Simulation summary

Task: estimate the DFT-PBE result for PtNiGeSi (space group Pm).
Answer: minimum distance from Pt to its nearest neighbors 2.459 Å and distance from Pt to its farthest first-shell neighbor 3.087 Å

Q: What does DFT-PBEsol give for Pd2NiSi6 (space group I4/mmm, #139)?
A: The electronic DOS in a window of about ±0.2 eV centered on the Fermi energy is 0.324 states/eV per atom.

Q: What does WC give for Sr6CN2Te (space group P4/mmm, #123) (under 6 GPa) (remark: doubtful: the gap is so narrow that the bands may be crossed or inverted)?
A: The calculated VBM–CBM gap is 0.1 eV.

Q: What does DFT-PBE give for V5BSi3 (space group P63/mcm, #193)?
A: The average volume per atom is 12 Å3/atom.

Q: What does MACE-MPA-0 (machine-learned potential) give for K2SnO3 (space group Pnma, #62) (+1.5% isotropic strain within the (100) plane)?
A: The total energy per atom referenced to zero strain is 2.277 meV per atom and the direction-averaged in-plane stress σ_ip (positive for tension) is 1.267 GPa.

Q: What does AM05 give for Ti2NbVS8 (space group Pmmm, #47) ([010]–[100] shear strain: +1.5%)?
A: The electronic DOS in a window of about ±0.4 eV centered on the Fermi energy is 0.479 states/eV per atom and the maximum spin magnetic moment on a single atom is 0.002 Bohr magnetons.

Q: What does DFT-r2SCAN give for NiRu (space group P4/mmm, #123)?
A: The average volume per atom is 12 Å3/atom.

Q: What does HSE06@PBE give for ordered Al2S1.5Se1.5 (space group P2/m, #10) (uniaxial strain ε = -1.5% along [100])?
A: The calculated VBM–CBM gap is 1.3 eV.

Q: What does DFT-PBEsol give for TaGe2Sb (space group R3m)?
A: The electronic DOS in a window of about ±0.2 eV centered on the Fermi energy is 0.552 states/eV per atom and the avg. Fermi velocity v_F is 3.835 10⁵ m/s.

Q: What does DFT-r2SCAN give for NbSiC2 (space group P3m1, #156) (+2% isotropic strain within the (0001) plane)?
A: The electronic DOS in a window of about ±0.2 eV centered on the Fermi energy is 0.279 states/eV per atom, the total energy per atom referenced to zero strain is 10.88 meV per atom and the direction-averaged in-plane stress σ_ip (positive for tension) is 7.101 GPa.

Q: What does PBE+U give for SbReVO6 (space group P21, #4)?
A: The ΔH_f is -2.0 eV/atom.

Q: What does WC give for Fe5Co3Ni2 (space group P4/mmm)?
A: The electronic DOS in a window of about ±0.2 eV centered on the Fermi energy is 1.016 states/eV per atom, the spin polarization P close to the Fermi level is -72.23 % and the maximum spin magnetic moment on a single atom is 2.728 Bohr magnetons.